Computed values

revPBE predicts that the BaCaF₄ (11-20) surface [R-3m] (4.1 Å thick film) has an ionization potential (IP) of 6.41 eV.

r2SCAN meta-GGA gives a neutral As vacancy in In2PAs [P-4m2] (32-atom cell, from the pure elements) an E_form of 2.88 eV.

WC predicts that the MgZn₂Te₃ (100) surface [Imm2] (8.7 Å thick film) has an ionization potential (IP) of 5.44 eV.

rev-vdW-DF2 predicts that cubic cesium cadmium bromide has an average electron effective mass of 0.14 mₑ.